First-principles data

compound & space group & theory & result \\
\hline
InBO₂ & P4₁ & DFT (r2SCAN) & mean Bader charge on indium atoms 0.78 e; mean Bader charge on boron atoms 2.42 e; mean Bader charge on oxygen atoms -1.60 e \\
Ir₃NiY₄ & Pmmm & DFT (r2SCAN) & mean Bader charge on yttrium atoms 1.65 e; mean Bader charge on nickel atoms -1.17 e; mean Bader charge on iridium atoms -1.81 e \\
MnCuCs₂I₆ & I4/mmm & r2SCAN+U+rVV10 & mean Bader charge on cesium atoms 0.83 e; mean Bader charge on copper atoms 0.58 e; mean Bader charge on manganese atoms 1.18 e; mean Bader charge on iodine atoms -0.57 e \\
Zr₅Sb₃S & P6₃/mcm & DFT (r2SCAN) & mean Bader charge on zirconium atoms 1.25 e; mean Bader charge on antimony atoms -1.59 e; mean Bader charge on sulfur atoms -1.50 e \\
Zn₃O₉S₂ & Cmcm & DFT (r2SCAN) & mean Bader charge on zinc atoms 1.44 e; mean Bader charge on sulfur atoms 4.12 e; mean Bader charge on oxygen atoms -1.40 e \\
SnP₂O₆ & C222₁ & DFT (r2SCAN) & mean Bader charge on tin atoms 1.58 e; mean Bader charge on phosphorus atoms 3.87 e; mean Bader charge on oxygen atoms -1.55 e \\
Ba₅P & P4/mmm & DFT (r2SCAN) & mean Bader charge on barium atoms 0.37 e; mean Bader charge on phosphorus atoms -1.86 e \\
Zn₆Au₃Ru & P2₁/m & DFT (r2SCAN) & mean Bader charge on ruthenium atoms -0.45 e; mean Bader charge on gold atoms -0.67 e; mean Bader charge on zinc atoms 0.41 e \\
NpBeBa₂Se₅ & Cmc2₁ & r2SCAN+rVV10 & mean Bader charge on barium atoms 1.45 e; mean Bader charge on beryllium atoms 1.61 e; mean Bader charge on neptunium atoms 1.89 e; mean Bader charge on selenium atoms -1.28 e \\
InSi₂₃ & Pm-3n & DFT (r2SCAN) & mean Bader charge on indium atoms 0.54 e; mean Bader charge on silicon atoms -0.02 e \\
MnInSn2Se4 & P2/m & r2SCAN+rVV10 & mean Bader charge on manganese atoms 1.16 e; mean Bader charge on indium atoms 0.89 e; mean Bader charge on tin atoms 0.92 e; mean Bader charge on selenium atoms -0.97 e \\
Ru₂Ti₃ & P4/mmm & DFT (r2SCAN) & mean Bader charge on titanium atoms 1.02 e; mean Bader charge on ruthenium atoms -1.54 e \\
Be₄CdTe₅ & I-4m2 & r2SCAN+rVV10 & mean Bader charge on cadmium atoms 0.57 e; mean Bader charge on beryllium atoms 1.55 e; mean Bader charge on tellurium atoms -1.35 e \\
Ir₁₉Ca₅P₁₂ & P-62m & DFT (r2SCAN) & mean Bader charge on calcium atoms 1.40 e; mean Bader charge on iridium atoms -0.37 e; mean Bader charge on phosphorus atoms 0.00 e \\
Ga₂CdTeO₆ & C2/c & DFT (r2SCAN) & mean Bader charge on cadmium atoms 1.36 e; mean Bader charge on gallium atoms 1.95 e; mean Bader charge on tellurium atoms 2.43 e; mean Bader charge on oxygen atoms -1.28 e \\
CuHfSiP & P4/nmm & DFT (r2SCAN) & mean Bader charge on hafnium atoms 1.69 e; mean Bader charge on copper atoms 0.17 e; mean Bader charge on silicon atoms -0.62 e; mean Bader charge on phosphorus atoms -1.24 e \\
Co₂Mg₂P & P4/mbm & DFT (r2SCAN) & mean Bader charge on magnesium atoms 1.56 e; mean Bader charge on cobalt atoms -0.98 e; mean Bader charge on phosphorus atoms -1.17 e \\
Ga₂RuY & P2₁/m & DFT (r2SCAN) & mean Bader charge on yttrium atoms 1.64 e; mean Bader charge on ruthenium atoms -1.13 e; mean Bader charge on gallium atoms -0.25 e \\
AgBiCoF6 & P-31c & r2SCAN+U & mean Bader charge on silver atoms 0.81 e; mean Bader charge on bismuth atoms 2.25 e; mean Bader charge on cobalt atoms 1.54 e; mean Bader charge on fluorine atoms -0.77 e \\
Bi₃Pd₄Ba₂Sb & P-4m2 & r2SCAN+rVV10 & mean Bader charge on barium atoms 1.29 e; mean Bader charge on palladium atoms -0.61 e; mean Bader charge on bismuth atoms -0.01 e; mean Bader charge on antimony atoms -0.12 e \\
Zn₂ZrSc₃ & P4/mmm & DFT (r2SCAN) & mean Bader charge on scandium atoms 1.31 e; mean Bader charge on zirconium atoms -0.98 e; mean Bader charge on zinc atoms -1.47 e \\
InAu₈ & I4/mmm & DFT (r2SCAN) & mean Bader charge on gold atoms -0.12 e; mean Bader charge on indium atoms 0.97 e \\
C₁₆H₁₇N₃O₄ & P-1 & r2SCAN+rVV10 & mean Bader charge on carbon atoms 0.16 e; mean Bader charge on hydrogen atoms 0.12 e; mean Bader charge on oxygen atoms -0.86 e; mean Bader charge on nitrogen atoms -0.43 e \\
Li₄Be₃P₃O₁₂Br & P-43n & DFT (r2SCAN) & mean Bader charge on lithium atoms 0.91 e; mean Bader charge on beryllium atoms 1.77 e; mean Bader charge on phosphorus atoms 3.90 e; mean Bader charge on oxygen atoms -1.65 e; mean Bader charge on bromine atoms -0.87 e \\